Computed values

Hg2MgSeTe2 (space group No. 119) by DFT (PBE) (remark: doubtful: the gap is so narrow that the bands may be crossed or inverted) -> calculated bandgap energy 0.0 eV
InKS2 (space group No. 166), (0001) in-plane biaxial strain of +1.5% by HSE06@PBE -> calculated min. direct gap 3.033 eV
NiPd (space group No. 166) by DFT (r2SCAN) -> net magnetic moment μ 0.6 Bohr magnetons per atom
Fe3NiB2 (space group Fmm2), -1% biaxial strain in the (001) plane by PET-OMat-S (machine-learned potential) -> volume per atom 9 Å³ per atom
FeNa2O3 (space group No. 36), (001) in-plane biaxial strain of -0.5% by revTPSS -> net magnetic moment μ 0.0 Bohr magnetons per atom
chalcopyrite magnesium silicon nitride, +0.5% axial strain in the [001] direction by DFT (PBEsol) -> harmonic mean of the directional hole effective masses 1.434 m₀, strain energy per atom 0.062 meV atom⁻¹, σ (uniaxial, tension positive) 0.384 GPa
O8ScTa2Y (space group No. 3), (001) in-plane biaxial strain of +0.8% by DFT (PBE) (remark: doubtful) -> m_e* 1.95 m₀
cubic cesium tin tribromide (space group No. 221) by PET-OMat-S (machine-learned potential) -> volume per atom 41 Å³ per atom
Cu6S5Se (space group No. 8) by WC (remark: doubtful: it includes the strain energy of another functional's geometry) -> formation enthalpy -0.2 eV/atom
nickel(II) oxide (space group No. 131), uniaxial strain ∥ [100]: +2%, transverse dimensions constant by SevenNet-l3i5 (machine-learned potential) -> strain energy per atom 1.905 meV atom⁻¹, σ (uniaxial, tension positive) 2.769 GPa
Cd6HgSeTe6 (space group Cm) by DFT (PBEsol) (remark: doubtful: the gap is so narrow that the bands may be inverted) -> m_e* 0.03 m₀
Ba2Cu3LuO6 (space group No. 123), +0.8% axial strain in the [001] direction by PW91 -> strain energy per atom 0.299 meV atom⁻¹, σ (uniaxial, tension positive) 0.786 GPa
rutile TiO2 (space group P42/mnm) by DFT (PBE) -> K_0 208 GPa [measured: bulk modulus 206 GPa (rutile)]
Al12NbTaW2 (space group No. 47) by DFT (PBEsol) -> formation enthalpy -0.2 eV/atom
MgInCH (space group P4/mmm) by DFT (PBEsol) -> mass per unit volume 5.032 g/cm3, average nearest-neighbor distance 2.196 Å, unit cell dimension a 3.381 Å, cell length c 4.391 Å, average distance from the In site to its 6 nearest neighbors 2.326 Å
MgCdGa (space group I-4m2) by DFT (PBEsol) -> formation enthalpy 0.1 eV/atom